{"formula": "SiO₂(101) (α-cristobalite, 4.9 single silanols/nm²)", "case": "band of the Hf-N stretch of N bonded to two C and Hf (mixed with the torsion of CH3 bonded to C; one mode per cell) at the reacting site after the step O-H* + Hf(NEt2)4 → O-Hf(NEt2)3* + HNEt2, 1.6 nm² surface cell", "xc": "DFT (PBEsol)", "remark": "not checked against measurements; the product may have lower forms; less sure, as it couples to atoms that were held; rough, from few k-points", "infrared intensity (per cell, summed over both in-plane directions) [km/mol]": 1.8}